rock-salt TiC [Fm-3m], spin-orbit: if heavy
functional: anisotropic Eliashberg theory in r²SCAN
r2SCAN superconducting critical temperature from the anisotropic Eliashberg equations with any spin–orbit coupling (SOC) correction applied: 0.0 K